Computed values

At the HSE06 hybrid DFT level, substitutional Nb on the Ga site (Nb_Ga) in GaN (minimum-energy configuration at every charge state) (remark: not checked against measurements) shows a ΔE^f (q = 0, hydrostatic, ΔV/V_0 = -1.5%) of 128 meV, a ΔE^f (q = 0, hydrostatic, ΔV/V_0 = +1.5%) of -124 meV, a formation energy at -2% (001) biaxial strain relative to the unstrained crystal, q = 0 of 362 meV, a formation energy at +2% (001) biaxial strain relative to the unstrained crystal, q = 0 of -362 meV, a change in defect formation energy at -1% strain under uniaxial stress along [100] for charge state 0, most favorable orientation of 60 meV and a change in defect formation energy at +1% strain under uniaxial stress along [100] for charge state 0, most favorable orientation of -64 meV.

According to HSE06 hybrid DFT, the Si-Sn pair (Si_Hf–Sn_Hf) in monoclinic HfO₂ (space group P2₁/c) (minimum-energy configuration at every charge state) (remark: the supercell may bias an open shell's anisotropy; not checked against measurements) has a shift of the defect formation energy on -1.5% hydrostatic volume change, q = +1, Fermi level pinned at the valence band maximum of 57 meV, a shift of the defect formation energy on +1.5% hydrostatic volume change, q = +1, Fermi level pinned at the valence band maximum of -94 meV, an E_form(ε_biax = -2%) − E_form(ε_biax = 0), (001) plane, q = +1, E_F = E_V of -424 meV, an E_form(ε_biax = +2%) − E_form(ε_biax = 0), (001) plane, q = +1, E_F = E_V of 63 meV, a change in defect formation energy at -1% strain under uniaxial stress along [100], charge state +1, Fermi level at the VBM of -50 meV and a change in defect formation energy at +1% strain under uniaxial stress along [100], charge state +1, Fermi level at the VBM of 43 meV.